First-principles data

Crystal	Case	Functional	Remark	NQCC C_Q for ¹⁷O [MHz]
amorphous In-Zn oxide (In:Zn = 5:1)	O atom (bonded to 3 In and 1 Zn; 3.85 Å from the defect) at an O vacancy holding one H (charge +1; as H on metal; the missing O was bonded to 3 In; nearest metals In at 1.9 Å, In at 2.0 Å, In at 2.1 Å, Zn at 3.5 Å and In at 3.5 Å)	HSE06 on r2SCAN geometries	such values missed their lab check; a learned potential made the glass	-2.42
amorphous 2:1:3 indium-gallium-zinc oxide	O atom (bonded to 1 In and 3 Zn; 3.46 Å from the defect) at an O vacancy holding two H (charge 0; as two H on metals; the missing O was bonded to 1 Ga and 3 Zn; nearest metals Zn at 1.9 Å, Zn at 2.0 Å, Zn at 2.5 Å, Ga at 3.2 Å and Zn at 3.3 Å)	HSE06 on r2SCAN geometries	such values missed their lab check; a learned potential made the glass	1.34